DFT results

Task: estimate the rev-vdW-DF2 result for atomic B on the Ru/Si-terminated CsCl-type RuSi(110) surface (1.4 B atoms/nm², most stable site).
Answer: B height above the topmost atoms of the clean surface 0.14 angstrom, minimum B–Si interatomic distance 1.93 angstrom, minimum B–Ru interatomic distance 2.13 angstrom and q_Bader(B) -1.11 e

Q: What does r2SCAN+rVV10 give for La,F-codoped monoclinic ZrO₂ (P21/c) with La on 12.5% of cation sites and F on 6.25% of anion sites (stress-free, one quasi-random Zr28La4O60F4 cell)?
A: The effective coordination number of lanthanum is 6.8, the mean bond length around La is 2.386 angstrom, the effective coordination number of zirconium is 6.6, the mean bond length around Zr is 2.145 angstrom, the effective coordination number of oxygen is 3.3 and the mean bond length around O is 2.157 angstrom.

Task: estimate the scalar-relativistic r2SCAN result for an isolated pair of neutral Cl and Mn atoms (lowest electronic state found, classical scattering by the repulsive part of the potential, by centre-of-mass energy) (remark: not checked against measurements).
Answer: elastic momentum-transfer cross section Qm at 100 eV 3.07 Å², elastic momentum-transfer cross section Qm at 300 eV 1.82 Å², elastic momentum-transfer cross section Qm at 1000 eV 0.922 Å² and elastic momentum-transfer cross section Qm at 3000 eV 0.428 Å²

Task: estimate the transition-state theory on optB88-vdW//r2SCAN+rVV10 result for the reaction aniline → C6H6N* + H* (by C-H scission, on the surface's metal atoms) on clean TiN (100) facet (1.16 nm² cell, gas at 10 Pa) (remark: r2SCAN+rVV10 missed its lab check on sticking probabilities).
Answer: Arrhenius activation energy for reaction from the adsorbed state (250 °C) 1.41 eV, log10(k/s⁻¹) from the adsorbed state at 250 °C -0.9, log10 of the reverse rate constant in s⁻¹ at 250 °C 6.9 and log10 of the reactive uptake coefficient at 250 °C -6.9

Q: What does RPBE ΔSCF on r2SCAN+rVV10 geometries give for a Si atom (in C3H9Si; bonded to 3 C, and to Pd of the surface) of the adsorbed product of the step SiMe3(NMe2) → SiMe3* + NMe2* on bare Pd(111) slab (coverage 0.95 per nm²) (remark: not checked against measurements; the product may have lower forms)?
A: The core-level Si 2p3/2 binding-energy shift (relative to Si bonded to N and 3 C in gaseous SiMe3(NMe2), after adding the adsorbate-free surface's work function) is -1.42 eV.

Q: What does PBE0-D3(BJ) give for the gas-phase reaction Nb(NMe2)5 + HF → NbF(NMe2)4 + HNMe2?
A: The imaginary frequency of the transition state (absolute value) is 234 1/cm, the d(F-H) of the breaking bond in the transition state is 1.119 angstrom, the d(Nb-N) of the breaking bond in the transition state is 2.245 angstrom, the RTS(N-H) for bond formation is 1.301 angstrom and the RTS(Nb-F) for bond formation is 2.980 angstrom.

Q: What does r2SCAN+rVV10 give for tetragonal (P42/nmc) Hf0.5Zr0.5O2 with La on 3.12% of the cation sites, Al on 3.12% of the cation sites and compensating vacancies on 1.56% of the O sites (stress-free, one quasi-random Hf15Zr15LaAlO63 cell) (remark: the tetragonal cell is distorted, and is tetragonal only on average)?
A: The volume per cation is 33.31 Å³.

Q: What does ωB97M-V//ωB97X-D3(BJ) give for the product complex of the gas-phase reaction HfCpCl3 + Si(OSiH3)3 → HfCpCl2 + SiCl(OSiH3)3 (doublet; second reactant: a molecular model of an E′ centre, which is a threefold Si with an unpaired electron; surface modeled: silica) (remark: not checked against measurements; strong spin-orbit coupling is left out)?
A: The enthalpy at 298 K with respect to the infinitely separated reactants is -69.1 kJ/mol.